{"compound": "monoclinic hafnium(IV) oxide", "system": "Ta_Hf-N_i complex, charge -3, spin 1/2, about C1 symmetry, nucleus: Hf with 7 O at 2.03 to 2.60 Å and 1 N at 2.23 Å, 3.42 Å from the atom with the most spin", "method": "r²SCAN on HSE06 geometries", "net unpaired spin inside the atomic Voronoi polyhedron [electrons]": 0.022}